First-principles data

1. CsZn4N2As (P4/mmm): PET-OMat-S (machine-learned potential) C11 131.8 GPa, C12 24.70 GPa, C13 22.04 GPa, C33 71.61 GPa, C44 -3.25 GPa
2. InB3P4 (Cm): sX-LDA calculated band gap 0.00 eV